At the r²SCAN level, Al_Si at the PtSi(110)/Si(111) interface (1.3×10¹⁴ cm⁻²) (remark: an idealized interface; this method failed its lab check) shows an interface segregation energy E_seg with respect to bulk Si of -1.93 eV, an energy of segregation to the interface from within PtSi of 0.07 eV, a solute partitioning energy from silicon into PtSi of -2.00 eV and a change in n-type Schottky barrier height (doped − undoped) of 0.06 eV. According to r²SCAN, In_Si at the Y3Si5(0001)/Si(111) interface (1.3×10¹⁴ cm⁻²) (remark: a nearly equal site gives another shift; the reference site may not be converged; an idealized interface; this method failed its lab check) has an interface segregation energy E_seg with respect to bulk Si of -0.97 eV, an energy of segregation to the interface from within Y3Si5 of 0.06 eV and a solute partitioning energy from silicon into Y3Si5 of -1.04 eV. According to r²SCAN, As substituting for Ge or Si at the SiO2/Si0.5Ge0.5(001) interface (0.81×10¹⁴ cm⁻²) (remark: an idealized interface; this method failed its lab check) has an energy of segregation to the interface from within Si0.5Ge0.5 of -0.12 eV. According to r²SCAN, Ge_Si at the TiSi(001)/Si(111) interface (1.95×10¹⁴ cm⁻²) (remark: the contact is strongly strained; an idealized interface; this method failed its lab check) has an interface segregation energy E_seg with respect to bulk Si of -0.09 eV, an energy of segregation to the interface from within TiSi of -0.31 eV and a solute partitioning energy from silicon into TiSi of 0.21 eV. According to r²SCAN, Sb_Si at the PtSi(110)/Si(111) interface (0.65×10¹⁴ cm⁻²) (remark: an idealized interface; this method failed its lab check) has an interface segregation energy E_seg with respect to bulk Si of -1.06 eV, an energy of segregation to the interface from within PtSi of -1.60 eV and a change in n-type Schottky barrier height (doped − undoped) of -0.05 eV. At the HSE06 level, Se impurity on the P site at the Au(001)/InP(001) interface (1.43×10¹⁴ cm⁻²) (remark: the reference site may not be converged; a lone dopant may differ; an idealized interface; the same calculation in r2SCAN failed its lab check on Si and Ge) shows an energy of segregation to the interface from within InP of -0.84 eV. According to r²SCAN, C_Si at the Er3Si5(11-21)/Si(001) interface (0.42×10¹⁴ cm⁻²) (remark: another sort of site lies lower; a nearly equal site gives another shift; an idealized interface; this method failed its lab check) has an interface segregation energy E_seg with respect to bulk Si of -0.44 eV, an energy of segregation to the interface from within Er3Si5 of -0.88 eV and a change in n-type Schottky barrier height (doped − undoped) of -0.01 eV. According to r²SCAN, Sn_Ge or Sn_Si at the Si0.5Ge0.5/Si(001) interface (0.84×10¹⁴ cm⁻²) (remark: the alloy is an ordered stand-in) has an interface segregation energy E_seg with respect to bulk Si of -0.04 eV, an energy of segregation to the interface from within Si0.5Ge0.5 of -0.01 eV and a shift in band alignment of Si0.5Ge0.5 with respect to silicon of 0.00 eV. According to HSE06, In substituting for Al or Ga at the AlN/GaN(0001) interface (2.85×10¹⁴ cm⁻²) has an energy of segregation to the interface from within GaN of -0.14 eV, an energy of segregation to the interface from within AlN of -0.01 eV and an E(dopant in AlN) − E(dopant in GaN) of -0.13 eV. According to r²SCAN, the Si-on-Si0.75Ge0.25(001) heterojunction with B incorporated on an interfacial Ge or Si lattice site (1.66×10¹⁴ cm⁻²) (remark: the alloy is an ordered stand-in) has an energy of segregation to the interface from within Si0.75Ge0.25 of -0.01 eV, an interface segregation energy E_seg with respect to bulk Si of -0.09 eV and a partition energy ΔE (in Si − in Si0.75Ge0.25) of 0.09 eV. According to HSE06, H_i at the β-Si3N4/Si(111) interface (1.95×10¹⁴ cm⁻²) (remark: an idealized interface; this method failed its lab check) has an interface segregation energy E_seg with respect to bulk Si of -1.89 eV and a dopant-induced potential step at the Si3N4/Si interface (positive when Si3N4 bands rise relative to Si) of -0.11 eV. At the HSE06 level, Cl_i at the TiGe2(010)/Ge(001) interface (1.24×10¹⁴ cm⁻²) (remark: another sort of site lies lower; the contact is strongly strained; an idealized interface; the same calculation in r2SCAN failed its lab check) shows an interface segregation energy E_seg with respect to bulk Ge of -3.04 eV, an energy of segregation to the interface from within TiGe2 of -3.79 eV and a solute partitioning energy from germanium into TiGe2 of 0.75 eV.